DFT results

GdAuS2 in R-3m, No. 166 by r²SCAN+rVV10 -> formation energy -1.41 eV atom⁻¹
Mn2GeO4 in Pnma, No. 62 by r²SCAN+U -> second-order elastic constant C44 43.2 GPa, second-order elastic constant C55 49.5 GPa, second-order elastic constant C66 34.9 GPa
Pd8Cu2Se in Immm, No. 71 by DFT (r2SCAN) -> nearest-neighbour bond length d(Pd–Se) 2.41 angstrom, nearest-neighbour bond length d(Pd–Cu) 2.65 angstrom, closest Pd–Pd contact distance 2.65 angstrom
EuRh2Ge2 in I4/mmm, No. 139 by DFT (r2SCAN) -> ωp 3.81 eV, root-mean-square Fermi velocity 4.67 ×10⁵ m/s, ρ0λ product 17.2 ×10⁻¹⁶ Ω m², ωp,min 3.30 eV, ħω_p (max) 4.67 eV, ρ0λ along the best axis 12.5 ×10⁻¹⁶ Ω m²
Rb2LiAlBr6 in P-3m1, No. 164 by r²SCAN+rVV10 shifted to the HSE06 gap -> E_onset (direct absorption, α = 1/μm) 4.77 eV, calculated absorption onset relative to the band gap 0.43 eV, E_onset (direct absorption, α = 10/μm) 5.79 eV, direct optical absorption coefficient α at λ = 589 nm 0.00 per μm, ideal solar cell efficiency η (thickness L = 0.5 μm, direct absorption) 0.0 %
CoV3S8 in P63mc, No. 186 by hybrid DFT (HSE06) -> calculated VBM–CBM gap 0.00 eV
W4B3 in C2/m by DFT (r2SCAN) -> second-order elastic constant C11 537 GPa, second-order elastic constant C12 207 GPa, second-order elastic constant C13 297 GPa, second-order elastic constant C22 524 GPa, second-order elastic constant C23 236 GPa, second-order elastic constant C33 448 GPa
Y2Pt8Sb in Amm2, No. 38 by DFT (r2SCAN) -> imaginary part of the dielectric constant due to interband transitions at 0.5 eV 87, imaginary part of the dielectric constant due to interband transitions at 0.75 eV 57, imaginary part of the dielectric constant due to interband transitions at 1 eV 55, imaginary part of the dielectric constant due to interband transitions at 1.25 eV 40, imaginary part of the dielectric constant due to interband transitions at 1.5 eV 31, imaginary part of the dielectric constant due to interband transitions at 2 eV 21
La4NiCo3O12 in P-1 by r²SCAN+U -> magnetization M 0.35 Bohr magnetons per atom
YScNi4 in F-43m, No. 216 by DFT (r2SCAN) -> principal component of the electric field gradient at the yttrium site 0.00 ×10²¹ V/m², principal component of the electric field gradient at the scandium site 0.00 ×10²¹ V/m², principal component of the electric field gradient at the nickel site -3.78 ×10²¹ V/m², Ni quadrupolar asymmetry parameter ηQ 0.00, absolute value of the nuclear quadrupole coupling constant of nickel 14.8 MHz, frequency of the uppermost Ni NQR line 7.41 MHz
V3FeAs4 in Pm, No. 6 by DFT (r2SCAN) -> d(log moment)/d(log volume) 1.19, modulus of hydrostatic compression 95.0 GPa
Zr3Si in I4/mmm, No. 139 by DFT (r2SCAN) (remark: elastically unstable) -> calculated density 6.18 g/cm^3
K7BiO2 in Cmmm, No. 65 by r²SCAN+rVV10 -> O 2p PDOS per atom integrated over occupied states 5.4, occupied O 2p band center relative to the valence band maximum -1.48 eV
Ni4Cu in I4/m, No. 87 by DFT (r2SCAN) -> ωp 5.76 eV, root-mean-square Fermi velocity 3.89 ×10⁵ m/s, ρ0λ product 8.94 ×10⁻¹⁶ Ω m², ωp,min 5.66 eV, ħω_p (max) 5.81 eV, ρ0λ along the best axis 8.61 ×10⁻¹⁶ Ω m²
Ti6PtBi in Pm-3, No. 200 by DFT (r2SCAN) -> formation energy -0.42 eV atom⁻¹
ordered SeI0.5Br0.5 in C2/c, No. 15 by r²SCAN+rVV10 -> electron m* at 18° relative to [101] 0.096 m0, electron m* at 21° relative to [10−1] 0.70 m0, b-axis electron effective mass 3.2 m0